Q: What does GGA-PBEsol give for a neutral molybdenum-on-silicon antisite (site 2 of 3) in MoSi3C4 (space group P3m1, no. 156) (supercell size: 32 atoms)?
A: The DOS near EF (about ±0.4 eV) is 0.351 states/eV per atom.

Task: estimate the rSCAN result for carbon substituting for nitrogen (next to 4 Ta and 2 W) in TaWN2 (space group Pmm2, no. 25) (substitution level 1/16).
Answer: DOS near EF (about ±0.4 eV) 0.347 states/eV per atom

Task: estimate the GGA-PBE result for Nb2CO (space group P-6m2, no. 187).
Answer: DOS near EF (about ±0.4 eV) 0.145 states/eV per atom

Q: What does GGA-PBEsol give for FeNi2O4 (space group Fd-3m, no. 227) (remark: doubtful)?
A: The DOS near EF (about ±0.4 eV) is 0.816 states/eV per atom.

Q: What does r²SCAN give for PaIr3 (space group P4/mmm) (under +2.4% of biaxial strain in the (001) plane)?
A: The DOS near EF (about ±0.4 eV) is 0.515 states/eV per atom.

Q: What does GGA-PBE give for a neutral zirconium-site vacancy (site 2 of 3) in Zr3NbN4 (space group I4/mmm, no. 139) (supercell size: 32 atoms)?
A: The DOS near EF (about ±0.4 eV) is 0.402 states/eV per atom.

Task: estimate the r²SCAN result for a neutral aluminum-site vacancy (site 3 of 3) in MgAl2 (space group Cmmm, no. 65) (supercell size: 36 atoms).
Answer: DOS near EF (about ±0.4 eV) 0.395 states/eV per atom

Q: What does GGA-PBEsol give for a neutral ruthenium-site vacancy in CsCl-type ruthenium monosilicide (supercell size: 32 atoms) (remark: doubtful)?
A: The DOS near EF (about ±0.4 eV) is 0.217 states/eV per atom.

Task: estimate the r²SCAN result for SrAg2 (space group Imma, no. 74) (remark: doubtful: the k-mesh, or the interpolation on it, may be too coarse).
Answer: DOS near EF (about ±0.4 eV) 0.378 states/eV per atom

Q: What does PBEsol+U give for infinite-layer CaCuO2?
A: The DOS near EF (about ±0.4 eV) is 0.167 states/eV per atom.

Task: estimate the GGA-PBEsol result for NaGa4 (space group I4/mmm).
Answer: DOS near EF (about ±0.4 eV) 0.235 states/eV per atom

Task: estimate the PBEsol+SOC result for SrCuSb (space group P63/mmc, no. 194).
Answer: DOS near EF (about ±0.4 eV) 0.256 states/eV per atom

Task: estimate the LDA result for MoTe2 (molybdenum ditelluride) (space group P21/m, no. 11).
Answer: DOS near EF (about ±0.4 eV) 0.368 states/eV per atom

Task: estimate the r2SCAN+rVV10 result for a neutral germanium-on-tin antisite in GeSiCSn (space group P3m1, no. 156) (supercell size: 36 atoms).
Answer: DOS near EF (about ±0.4 eV) 0.071 states/eV per atom

Q: What does r²SCAN give for nitrogen substituting for carbon (site 4 of 4) in ZrTa6C7 (space group C2/m, no. 12) (substitution level 1/21)?
A: The DOS near EF (about ±0.4 eV) is 0.290 states/eV per atom.

Task: estimate the GGA-PBE result for Mo (molybdenum).
Answer: DOS near EF (about ±0.4 eV) 0.662 states/eV per atom

Task: estimate the WC result for NbB2 (niobium diboride) (space group Cmmm, no. 65).
Answer: DOS near EF (about ±0.4 eV) 0.322 states/eV per atom

Q: What does GGA-PBEsol give for WMoN2 (space group P63/mmc, no. 194)?
A: The DOS near EF (about ±0.4 eV) is 0.364 states/eV per atom.

Task: estimate the LDA result for a neutral interstitial boron atom in tetragonal VIr (biaxial ε∥ = +0.75% on (001), 32 atoms/cell).
Answer: DOS near EF (about ±0.4 eV) 0.922 states/eV per atom

Q: What does GGA-PBEsol give for Ta substituting for Zr in HfZr2N3 (space group P-3m1) (1 in 8)?
A: The DOS near EF (about ±0.4 eV) is 0.335 states/eV per atom.

Task: estimate the GGA-PBEsol result for a neutral selenium-site vacancy (site 2 of 4) in Cu2FeSSe2 (space group P3m1, no. 156) (supercell size: 36 atoms).
Answer: DOS near EF (about ±0.4 eV) 0.606 states/eV per atom, DOS spin polarization near EF -5.86 %, total magnetic moment per cell 10.19 μ_B and largest local spin magnetic moment μ_spin 2.581 μ_B

Task: estimate the GGA-PBEsol result for BaFeNiAl9 (space group P-6m2).
Answer: DOS near EF (about ±0.4 eV) 0.279 states/eV per atom

Q: What does LDA give for a neutral silicon-site vacancy (site 4 of 6) in Si2CGe (space group P3m1, no. 156) (supercell size: 36 atoms)?
A: The DOS near EF (about ±0.4 eV) is 0.161 states/eV per atom.

Q: What does rVV10 give for magnesium substituting for manganese in MnTaSe2Te2 (space group P-6m2, no. 187) (substitution level 1/4) (remark: not the ground state)?
A: The DOS near EF (about ±0.4 eV) is 0.637 states/eV per atom, the DOS spin polarization near EF is 7.62 %, the total magnetic moment per cell is 6.766 μ_B and the largest local spin magnetic moment μ_spin is 2.488 μ_B.